Calculated properties

[r²SCAN] SrCeIr₄Ge₄ [P4/mmm]: formation energy per atom = -0.77 eV/atom